First-principles data

| Compound | Space group | Case | Theory | Remark | Result |
|---|---|---|---|---|---|
| hydrogen abstraction from NH3* by iPr-amd* yielding NH2* and HiPr-amd* on the (111) surface of copper | - | HiPr-amd: N,N'-diisopropylacetamidine, iPr-amd: N,N'-diisopropylacetamidinate | r2SCAN+rVV10//rev-vdW-DF2 | not checked against measurements | ΔE_rxn (species adsorbed separately) 0.40 eV |
| the gas-phase dissociative ionization e⁻ + AsH2(OH) → AsH(OH)⁺ + H + 2 e⁻ | - | - | ωB97M-V//ωB97X-D3(BJ) | not checked against measurements | 0 K thermochemical threshold energy 11.16 eV |
| formation of [Cu(NH3)3(H2O)2]²⁺ from [Cu(NH3)2(H2O)4]²⁺ and NH3 with release of 2 H2O in aqueous solution | - | - | LC-ωPBE-D3(BJ)/SMD//B3LYP-D4 with no outer waters | the same calculation in ωB97M-V/SMD missed its lab check; the method's mean absolute error on like measurements is 8.8 log units | log K for binding at 25 °C 8.0 |
| Cl2 on the bare rhodium (111) surface | - | coverage 1.01 per nm², reacted: split into 2 × Cl (on Rh), 1 Cl-Cl bond opened | RPBE | - | d_min(Cl_ads-Rh_surf) 2.46 Å |
| Ir-terminated CsCl-type IrAl(111) with a flat, clean surface | - | primitive surface cell | PBEsol with spin–orbit coupling + Boltzmann transport | the same calculation in r2SCAN missed its lab check on pure metals | diffuse scattering fraction 1 - p (0 for specular scattering) 0.576; Δρ·d per surface, thick-film limit 25.15 μΩ cm nm; unrelaxed 1 − p, with p the Fuchs specularity parameter (0 for specular reflection) 0.578; slope of film resistivity versus inverse thickness per surface, thick-film limit, if surface scattering were fully diffuse 43.67 μΩ cm nm |
| gas-phase DEA reaction HfCl2I + e⁻ → HfCl2 + I⁻ | - | - | B2GP-PLYP-D3(BJ)//ωB97X-D3(BJ) | not checked against measurements; spin-contaminated | 0 K thermochemical threshold energy 0.87 eV |
| fluorite-type CoSi2 | Fm-3m, #225 | Ga_Co-V_Co, in the lowest-lying minimum on its diffusion path | PBEsol | not checked against measurements | lowest eigenvalue of the elastic dipole tensor (positive for lattice expansion) 4.6 eV; intermediate eigenvalue of the elastic dipole tensor (positive for lattice expansion) 7.1 eV; elastic dipole tensor, max. principal value (> 0 for expansion) 7.5 eV |
| non-crystalline In-Zn oxide of metal composition In:Zn = 1:5 | - | Zn atom (bonded to 4 O; 2.94 Å from the defect) at an O vacancy (charge +2; the missing O was bonded to 4 Zn; nearest metals Zn at 1.9 Å, Zn at 2.0 Å, Zn at 2.1 Å, Zn at 2.5 Å and Zn at 2.9 Å) | LAK on r2SCAN geometries | such values missed their lab check; a learned potential made the glass | C_Q (e²qQ/h) of ⁶⁷Zn 17.7 MHz |
| insertion channel of the gas-phase SiCl2 + SiCl4 reaction leading to Si2Cl6 | - | - | r2SCAN-D4//ωB97X-D3(BJ) | - | reaction enthalpy ΔH_r (298 K) -156.9 kJ/mol |
| gas-phase dissociative ionization e⁻ + InCpMe → InMe + Cp⁺ + 2 e⁻ | - | - | B2GP-PLYP-D3(BJ)//ωB97X-D3(BJ) | not checked against measurements | 0 K thermochemical threshold energy 9.44 eV |
| w-LiI with a 180° domain wall on (21-30) | - | kinked IDB*, kink spacing 2½ cells, migrating by kink motion, +3% biaxial strain perpendicular to the polar axis | r2SCAN+rVV10 | not checked against measurements | E_DW 22.4 mJ/m²; ΔE‡ for a one-step displacement of the whole domain wall, per wall area 14.6 mJ/m²; zero-barrier field for rigid domain-wall motion at 0 K 11 MV/cm; polarization difference across the domain wall 39.7 μC/cm² |
| tetragonal (P42/nmc) Hf0.5Zr0.5O2 with S on 3.12% of the anion sites | - | stress-free, Hf16Zr16O62S2 SQS supercell, one configuration | r2SCAN+rVV10 | not checked against measurements; the tetragonal cell is distorted, and is tetragonal only on average | pseudocubic short-axis length 5.107 Å; intermediate pseudo-cubic cell parameter 5.126 Å; long-axis lattice parameter of the pseudocubic cell 5.250 Å |